crystal, system, functional, remark, result
"OH-terminated SiO2(101) (α-cristobalite, single silanols, 4.9 OH nm⁻²)", "etch step (*O)3Si(CH3) + H2O(g) → (*O)3Si(OH) + CH4(g) (H2O replacing CH3), 1.63 nm² supercell", transition-state theory on HSE06-D3(BJ)//r2SCAN+rVV10 with a ωB97M-V cluster correction, r2SCAN+rVV10 missed its lab check on barriers, "base-10 logarithm of the reaction rate in s⁻¹ per unoccupied site, starting from the gaseous reactant at 1 Torr and 250 °C -15.0; base-10 logarithm of the reaction rate in s⁻¹ per unoccupied site, starting from the gaseous reactant at 1 Torr and 600 °C -8.2; log10 of the elementary-step rate constant in s⁻¹ from the adsorbed state at T = 25 °C -27.8; log10 of the elementary-step rate constant in s⁻¹ from the adsorbed state at T = 250 °C -10.7; log10 of the elementary-step rate constant in s⁻¹ from the adsorbed state at T = 600 °C -1.6"
Si(100)-(2×1) surface with every surface dimer terminated by one Cl per atom, "etch step (*Si)GeCl3 + Cl(g) → *Si• + GeCl4(g) (Cl• breaking the last Ge-Si back bond, from the Ge side; once the site has reacted with 2 Cl2; Ge in place of the reacting Si atom), surface unit cell of 1.18 nm²", transition-state theory on HSE06-D3(BJ)//r2SCAN+rVV10 with a ωB97M-V cluster correction, r2SCAN+rVV10 missed its lab check on barriers; a lower path may exist; includes the strain of a crowded layer; semilocal DFT tends to lower or remove radicals' barriers; without the halogen atom's spin-orbit coupling, "log10 of the rate per vacant site in s⁻¹ for barrier crossing from the gas phase, 1 Torr and 25 °C -2.0; log10 of the rate per vacant site in s⁻¹ for barrier crossing from the gas phase, 1 Torr and 250 °C 0.6; log10 of the rate per vacant site in s⁻¹ for barrier crossing from the gas phase, 1 Torr and 600 °C 2.1"